DFT results

(331)-oriented Heusler Co₂FeGe surface; r²SCAN; E_surf: 2.23 J m⁻²
(331̄)-oriented monoclinic ZnBe₂S₃ surface (space group Cc); r²SCAN; E_surf: 0.63 J m⁻²
(111)-oriented triclinic RaAs₈ surface (space group P1̄); r²SCAN; E_surf: 0.45 J m⁻²
(112̄1)-oriented 1T-FeCl₂ surface (space group P3̄m1); r2SCAN+rVV10; E_surf: 0.33 J m⁻²
MgZn2Se3 (space group Cmc21), (010) surface; r²SCAN; E_surf: 0.41 J m⁻²
(100)-oriented tetragonal BaSn₂P₂ surface (space group P4₂mc); r²SCAN; E_surf: 0.49 J m⁻²
(110)-oriented orthorhombic TaFeAs surface (space group Pnma); r²SCAN; E_surf: 1.51 J m⁻²
CaRhIn4 (space group Pmma), (212) surface; r²SCAN; E_surf: 0.92 J m⁻²
Mg2CdZn2Se5 (space group C2), (10-2) surface; r²SCAN; E_surf: 0.46 J m⁻²
(010)-oriented orthorhombic Ag₂HgSiS₄ surface (space group Pmn2₁); r2SCAN+rVV10; E_surf: 0.34 J m⁻²
CsTlHg2Se4 (space group I222), (010) surface; r²SCAN; E_surf: 0.13 J m⁻²
(001)-oriented orthorhombic Mn₂Fe₃In₃ surface (space group Immm); r²SCAN; E_surf: 0.98 J m⁻²